DFT results

formula  system  theory  remark  result
amorphous In-Ga-Zn-O (In:Ga:Zn = 5:1:3)  O atom (bonded to 4 In; 3.47 Å from the defect) at an O vacancy (charge +2; the missing O was bonded to 2 In and 2 Zn; nearest metals Zn at 1.8 Å, Zn at 2.0 Å, In at 2.4 Å, In at 2.4 Å and Ga at 3.1 Å)  LAK on r²SCAN geometries  such values missed their lab check; a learned potential made the glass; includes a lasting rearrangement of the glass  quadrupole coupling C_Q of ¹⁷O -3.56 MHz
amorphous indium zinc oxide with an atomic In:Zn ratio of 1:3  O atom (bonded to 2 In and 1 Zn; 3.79 Å from the defect) at interstitial H (charge -1; as a hydroxyl; nearest metals Zn at 2.5 Å, Zn at 2.6 Å, Zn at 2.7 Å, Zn at 2.7 Å and In at 2.9 Å)  r²SCAN  such values missed their lab check; a learned potential made the glass; it may ionize in a larger cell; metals trap two of the electrons, and in HSE06 such forms are almost never as stable as charge +1; includes a lasting rearrangement of the glass  quadrupole coupling C_Q of ¹⁷O 4.66 MHz; field-gradient asymmetry η 0.22